DFT results

| crystal | space group | system | method | remark | result |
|---|---|---|---|---|---|
| Mg4Sb2O9 | P-3c1 | Mg vacancy, site 4d at 1/3 2/3 0.31, in the growth that favours it most | r2SCAN with HSE06 band edges | - | defect formation energy of the +3 charge state for E$_{F}$ at the valence band edge 2.74 eV; defect formation energy of the +2 charge state for E$_{F}$ at the valence band edge 3.32 eV; defect formation energy of the +1 charge state for E$_{F}$ at the valence band edge 3.92 eV; defect formation energy of the -1 charge state for E$_{F}$ at the valence band edge 5.99 eV; defect formation energy of the -2 charge state for E$_{F}$ at the valence band edge 8.29 eV |
| tetragonal AgCu$_{2}$TaSe$_{4}$ | P$\bar{4}$2m | missing copper atom ($\mathrm{v_{Cu}}$) | r2SCAN+rVV10 with HSE06 band edges | - | number of unpaired electrons per defect of charge 0 1; number of unpaired electrons per defect of charge -1 0.00 |
| Bi2Fe4O9 | Pbam | - | r2SCAN+U | - | magnetic moment per atom 0.00 μB/atom |
| orthorhombic Li$_{6}$NBr$_{3}$ | Ibca | missing nitrogen atom ($\mathrm{v_{N}}$), 8b site (0.25, 0.25, 0.25), under growth conditions most favorable to the defect | r2SCAN with HSE06 band edges | further charges may be stable | defect formation energy of the +3 charge state for E$_{F}$ at the valence band edge -3.29 eV; defect formation energy of the +2 charge state for E$_{F}$ at the valence band edge -2.22 eV; defect formation energy of the +1 charge state for E$_{F}$ at the valence band edge -1.15 eV |
| monoclinic W$_{3}$Al$_{8}$ | C2/m | (401) facet, outermost layer W$_{3}$Al$_{8}$, subsurface W$_{3}$Al$_{8}$ | r2SCAN meta-GGA | - | isotropic surface stress f (tensile positive) 1.6 N/m |
| CdC10N2H8I2 | Cmmm | (061) surface, ending in 2 H (out of CdC2N2H4) over 2 H, half a plane of C8I2, CdC2N2H2 (out of CdC2N2H4) and 2 H, from the bulk band edges | r2SCAN+rVV10 | - | EA 3.46 eV |
| tetragonal SrAuSi$_{3}$ | I4mm | (101) facet, outermost layer Sr, subsurface Si | r2SCAN meta-GGA | - | workfunction 2.16 eV |
| monoclinic Zr$_{8}$O$_{3}$N | C2/m | (11$\bar{1}$) facet, outermost layer 2 Zr, subsurface 2 O and, on the other side, outermost layer 2 Zr, subsurface ON | r2SCAN meta-GGA | - | average surface energy 1.63 J/m²; mean direction-averaged surface stress (tensile positive) 2.3 N/m |
| rhombohedral NiPtO$_{3}$ | R$\bar{3}$ | (0001) facet, outermost layer Ni, subsurface 3 O, from the bulk band edges | HSE06 hybrid DFT | - | EA 2.78 eV |
| monoclinic KSi$_{2}$P$_{3}$ | C2/c | missing phosphorus atom ($\mathrm{v_{P}}$), at (0.15, 0.32, 0.82), Wyckoff 8f | r2SCAN with HSE06 band edges | - | number of unpaired electrons per defect of charge +1 0.00; number of unpaired electrons per defect of charge 0 1; number of unpaired electrons per defect of charge -1 0.00 |
| cubic ordered In$_{0.75}$Al$_{0.25}$As | P$\bar{4}$3m | arsenic-on-indium antisite defect ($\mathrm{As_{In}}$), optimal growth conditions for forming the defect | r2SCAN+rVV10 with HSE06 band edges | - | formation energy for E$_{F}$ in the middle of the band gap 1.26 eV |
| Ba2SiS4 | Pnma | (001) surface, ending in Ba over 2 S, BaS2, Si, Si and BaS, from the bulk band edges | r2SCAN+rVV10 | - | ionisation energy 4.76 eV |
| La6Sn3O2 | I4/mmm | (001) surface, ending in La over Sn | r2SCAN meta-GGA | - | specific surface energy 0.54 J/m² |
| orthorhombic SmIrSb | Pnma | (100) facet, outermost layer Sm, subsurface Sb | r2SCAN meta-GGA | - | workfunction 2.44 eV |
| delta-GeS$_{2}$ | - | missing sulfur atom ($\mathrm{v_{S}}$), Wyckoff 16d, x = 0, y = 0.25, z = 0.01 | HSE06 hybrid DFT | further charges may be stable | (+2/0) charge transition level above the VBM 0.77 eV; (+2/0) charge transition level below the CBM 2.58 eV; (0/-1) charge transition level above the VBM 2.64 eV; (0/-1) charge transition level below the CBM 0.71 eV; (-1/-2) charge transition level above the VBM 3.11 eV; (-1/-2) charge transition level below the CBM 0.24 eV |
| tetragonal YBi(AsO$_{4}$)$_{2}$ | I$\bar{4}$m2 | (110) facet, outermost layer 2 O, subsurface YAs, from the bulk band edges | HSE06 hybrid DFT | - | ionisation energy 7.99 eV |
| orthorhombic Ba$_{2}$CuO$_{3}$ | Immm | - | r2SCAN meta-GGA | - | energy above the convex hull 0.0 meV per atom; atomisation energy per atom 4.94 eV/atom; ρ$_{calc}$ 6.28 g/cm^3 |
| orthorhombic SbN$_{2}$F$_{5}$ | Immm | (011) facet, outermost layer N, subsurface N, from the bulk band edges | r2SCAN+rVV10 | - | ionisation energy 10.81 eV |
| tetragonal Sr$_{2}$ZnMoO$_{6}$ | I4/m | lithium-for-strontium substitution ($\mathrm{Li_{Sr}}$) | HSE06 hybrid DFT | - | (+1/-1) charge transition level above the VBM 1.09 eV; (+1/-1) charge transition level below the CBM 2.55 eV |
| orthorhombic Sr$_{2}$LaGaO$_{5}$ | Fmmm | vanadium-for-gallium substitution, optimal growth conditions for forming the defect | r2SCAN with HSE06 band edges | - | formation energy for E$_{F}$ in the middle of the band gap 0.58 eV |
| CsCl-type LaAg | Pm$\bar{3}$m | (111) facet, outermost layer La, subsurface Ag and, on the other side, outermost layer Ag, subsurface La | r2SCAN meta-GGA | - | average surface energy 0.93 J/m²; mean direction-averaged surface stress (tensile positive) 0.9 N/m |
| hexagonal EuAuAs | P6$_{3}$/mmc | (0001) facet, outermost layer a half layer of Eu, subsurface AuAs | r2SCAN meta-GGA | - | specific surface energy 0.96 J/m² |
| rhombohedral Al$_{4}$C$_{3}$ | - | nitrogen-for-carbon substitution ($\mathrm{N_{C}}$), 6c site (0, 0, 0.22), most favorable growth conditions for this defect | r2SCAN with HSE06 band edges | further charges may be stable | formation energy for E$_{F}$ in the middle of the band gap -0.06 eV |
| Tm2NiSn6 | Cmmm | (001) surface, ending in half a plane of Tm2Sn2 over NiSn4 | r2SCAN meta-GGA | - | workfunction 3.47 eV |
| orthorhombic CsTaB$_{2}$O$_{6}$ | Pmn2$_{1}$ | hydrogen interstitial ($\mathrm{H_{i}}$) | HSE06 hybrid DFT | - | (+1/-1) charge transition level above the VBM 3.95 eV; (+1/-1) charge transition level below the CBM 0.99 eV |
| monoclinic KCrP$_{2}$S$_{7}$ | C2 | (001) facet, outermost layer a half layer of K, subsurface S, from the bulk band edges | r2SCAN meta-GGA | - | ionisation energy 5.18 eV |
| rhombohedral Y$_{3}$InO$_{6}$ | R$\bar{3}$ | zirconium-for-yttrium substitution ($\mathrm{Zr_{Y}}$) | DD-RSH-CAM | - | (+1/-1) charge transition level above the VBM 5.67 eV; (+1/-1) charge transition level below the CBM 0.91 eV |
| open-framework Si (Si24) | - | silicon self-interstitial ($\mathrm{Si_{i}}$), optimal growth conditions for forming the defect | r2SCAN with HSE06 band edges | - | defect formation energy of the +2 charge state for E$_{F}$ at the valence band edge 2.42 eV; defect formation energy of the +1 charge state for E$_{F}$ at the valence band edge 2.31 eV; defect formation energy of the 0 charge state for E$_{F}$ at the valence band edge 2.75 eV; defect formation energy of the -1 charge state for E$_{F}$ at the valence band edge 3.75 eV; defect formation energy of the -2 charge state for E$_{F}$ at the valence band edge 5.50 eV |
| monoclinic HfO$_{2}$ | P2$_{1}$/c | tungsten–yttrium defect pair ($\mathrm{W_{Hf}}$–$\mathrm{Y_{Hf}}$) | HSE06 hybrid DFT | shallow levels aren't counted | highest stable charge state q$_{max}$ 1 e; lowest stable charge state -2 e |
| triclinic TlBr$_{3}$Cl | P1 | - | r2SCAN+rVV10 | - | E$_{f}$ -0.48 eV/atom |
| tetragonal La$_{5}$Ir$_{4}$Sn$_{10}$ | P4/mbm | (100) facet, outermost layer Sn, subsurface La | r2SCAN meta-GGA | - | average surface energy 1.08 J/m²; mean direction-averaged surface stress (tensile positive) 1.6 N/m |
| cubic BaGd$_{2}$O$_{4}$ | Fd$\bar{3}$m | (110) facet, outermost layer a half layer of Gd, subsurface O, from the bulk band edges | HSE06 hybrid DFT | - | ionisation energy 3.98 eV |